{"compound": "tetragonal Ca-Hf-Au compound CaHfAu4", "space_group": "P4/mmm", "method": "r2SCAN", "interband contribution to ε2 at 0.5 eV": 40, "interband contribution to ε2 at 0.75 eV": 26, "interband contribution to ε2 at 1 eV": 22, "interband contribution to ε2 at 1.25 eV": 23, "interband contribution to ε2 at 1.5 eV": 25, "interband contribution to ε2 at 2 eV": 12}
{"compound": "orthorhombic Pd-In-Ga compound Pd3In2Ga2", "space_group": "Immm", "method": "r2SCAN", "interband contribution to ε2 at 0.5 eV": 27, "interband contribution to ε2 at 0.75 eV": 33, "interband contribution to ε2 at 1 eV": 18, "interband contribution to ε2 at 1.25 eV": 17, "interband contribution to ε2 at 1.5 eV": 18, "interband contribution to ε2 at 2 eV": 20}
{"compound": "trigonal Sc-Rh-Sn compound Sc2Rh3Sn", "space_group": "P-3m1", "method": "r2SCAN", "interband contribution to ε2 at 0.5 eV": 26, "interband contribution to ε2 at 0.75 eV": 30, "interband contribution to ε2 at 1 eV": 29, "interband contribution to ε2 at 1.25 eV": 29, "interband contribution to ε2 at 1.5 eV": 23, "interband contribution to ε2 at 2 eV": 13}
{"compound": "tetragonal Ag6GeO8S", "space_group": "I41/amd", "method": "r2SCAN", "interband contribution to ε2 at 0.5 eV": 0.01, "interband contribution to ε2 at 0.75 eV": 0.02, "interband contribution to ε2 at 1 eV": 0.19, "interband contribution to ε2 at 1.25 eV": 0.83, "interband contribution to ε2 at 1.5 eV": 1.4, "interband contribution to ε2 at 2 eV": 1.3}